crystal & symmetry & system & theory & remark & result & lab value \\
\hline
InSbSi2Se6 & P-31c & - & r2SCAN+rVV10 & - & volume 25.7 Å³/atom & - \\
HfSnO4 & Pmn21, orthorhombic & - & r2SCAN & - & volume 12.3 Å³/atom & - \\
ZnSbAs & P41212, tetragonal & - & r2SCAN & - & density 5.38 g/cm³; cohesive energy 2.42 eV/atom & - \\
LiMg2Si4As7 & P21, monoclinic & - & LDA & - & bulk modulus 61 GPa & - \\
AlBN2 & I-42d, tetragonal & - & r2SCAN & - & formation energy -1.23 eV/atom & - \\
BaTi2SnO6 & R3m, rhombohedral & - & r2SCANh & - & net magnetic moment 0.00 μB/atom & - \\
PbBO3 & R-3c, rhombohedral & - & r2SCAN & - & formation energy -1.77 eV/atom & - \\
Mg3B6C & P6/m, hexagonal & - & r2SCAN & - & density 2.61 g/cm³; cohesive energy 5.03 eV/atom; states at Fermi level 0.237 per eV per atom & - \\
Nb3V2O6 & R3, rhombohedral & - & r2SCAN+U & - & shear modulus 87 GPa; Young's modulus 221 GPa & - \\
Ca2SnO4 & Pmc21, orthorhombic & (011)-oriented surface & r2SCAN & may be polar & surface energy 1.44 J/m2 & - \\
Si3O6Se & Cm, monoclinic & - & HSE06 & - & calculated least direct gap 2.05 eV & - \\
ScCuGe & F-43m, cubic & - & r2SCAN, with independent particles & - & film's extinction coefficient k at 365 nm 2.51; film's refractive index n at 365 nm 3.10 & - \\
LiB & R-3m, rhombohedral & (0001)-oriented surface & r2SCAN+D4 & - & surface energy 0.23 J/m2 & - \\
BaTaNbO6 & R3 & - & r2SCANh & without LO-TO splitting & highest zone-center phonon frequency 812 cm-1 & - \\
Li2In3Ge3 & P-3m1, trigonal & (01-11)-oriented surface & PBEsol & perhaps lowered by a distortion & surface energy 0.59 J/m2 & - \\
MgZn7Te8 & F-43m & - & r2SCAN+rVV10 & - & density 5.42 g/cm³; energy above competing phases 11 meV/atom; cohesive energy 2.69 eV/atom & - \\
LaSnS & P4/nmm, tetragonal & - & r2SCAN+rVV10 & - & mean ε2 of the transitions between bands from 800 to 2500 nm 5.6; mean absorption of a small sphere in water from 700 to 1350 nm 5.8 μm² per μm³; mean absorption of a small sphere in water from 400 to 700 nm 23.1 μm² per μm³ & - \\
ZnAlAsSe & P-3m1, trigonal & - & HSE06 & - & calculated least direct gap 0.20 eV; calculated band gap with spin-orbit coupling 0.10 eV & - \\
YSb3Se6 & P21/c & - & r2SCANh & - & formation energy -0.75 eV/atom & - \\
Bi2Ti2O7 & I-42d, tetragonal & gap: HSE06, wavelength: 589, thickness: 500 & r2SCAN with spin-orbit coupling, by independent particles and with the shift to HSE06's gap, at long wavelengths & - & long-wave refractive index by independent particles with spin-orbit coupling 2.53; long-wave birefringence by independent particles with spin-orbit coupling 0.036 & - \\
Mg3BiN & P63/mmc, hexagonal & temperature: 600, bands: hse06, carriers: holes, doping: 19 & AMSET without the carriers' screening of phonons (r2SCAN's bands fitted to HSE06's, with spin-orbit coupling) & - & mobility of holes at 600 K by AMSET 53 cm²/(V s); mobility of holes at 600 K by AMSET along the second-best axis 43 cm²/(V s); share of polar phonons in the pure crystal's scattering of holes at 600 K 99 %; rate at which polar phonons scatter holes in the pure crystal at 600 K 84.8 per ps; mobility with 10¹⁹ holes per cm³ at 600 K by AMSET 42 cm²/(V s); conductivity with 10¹⁹ holes per cm³ at 600 K by AMSET 68 S/cm & - \\
TiNiZn2 & Fm-3m, cubic & (100)-oriented surface, no spin & r2SCAN & - & surface energy 1.56 J/m2 & - \\
Li2C2 & P63/mmc, hexagonal & - & r2SCAN+rVV10 & - & formation energy 0.03 eV/atom & Li2C2 (Immm): formation enthalpy = -59.4 kJ/mol, or -0.154 eV/atom (298 K) \\
ZnAl4P4S & P3m1, trigonal & - & HSE06 & - & formation energy -0.77 eV/atom & - \\